First-principles data

With HISS, we obtain for a regular O atom (as a self-trapping site) near the interface of SiO2 on the polar faces of 4H-SiC (0.9 Å into a-SiO₂ from interface 1 (a-SiO₂ on Si-face (0001) 4H-SiC), 2 Si neighbors) (remark: one site in one model; shallow levels aren't counted) a thermodynamically stable charge state over the entire 4H-SiC band gap of 0.00 e.